{"formula": "monoclinic HfO2", "sg": "P21/c", "case": "Sc on Hf's site next to interstitial H, charge -1, spin 1/2, about C1 symmetry, nucleus: Hf with 7 O at 2.04 to 2.24 Å, 3.38 Å from the atom with the most spin", "xc": "r²SCAN on HSE06 geometries", "remark": "hardly checked against measurements for such a metal; this charge is never the stable one; the orbital term is left out, and may be large; the isotropic part lacks core polarization", "isotropic hyperfine coupling constant of ¹⁷⁷Hf [MHz]": 20.4, "dipolar ¹⁷⁷Hf hyperfine coupling constant T (A∥ = a_iso + 2T) [MHz]": -0.96}
{"formula": "HfZrO4", "sg": "Pc", "case": "Ta on Hf's site, polar orthorhombic phase, Hf and Zr in alternate (001) planes, charge -1, spin 1, about C1 symmetry, nucleus: Hf with 7 O at 2.05 to 2.22 Å, 3.48 Å from the atom with the most spin", "xc": "r²SCAN on HSE06 geometries", "remark": "hardly checked against measurements for such a metal; the isotropic part lacks core polarization", "isotropic hyperfine coupling constant of ¹⁷⁷Hf [MHz]": 8.71, "dipolar ¹⁷⁷Hf hyperfine coupling constant T (A∥ = a_iso + 2T) [MHz]": -0.26}
{"formula": "zircon-type hafnium(IV) silicate", "case": "F–H complex (F_O–Hᵢ), charge +1, spin 1/2, about C1 symmetry, nucleus: Hf with 8 O at 2.11 to 2.27 Å, 4.11 Å from the atom with the most spin", "xc": "PBEsol on HSE06 geometries", "remark": "this charge is never the stable one; the isotropic part lacks core polarization", "isotropic hyperfine coupling constant of ¹⁷⁷Hf [MHz]": 9.51, "dipolar ¹⁷⁷Hf hyperfine coupling constant T (A∥ = a_iso + 2T) [MHz]": 1.01}